r2SCAN gives Mg₂LaZn₃ [P6/mmm, hexagonal] an electrical resistivity at 300 K of 38.2 μΩ·cm.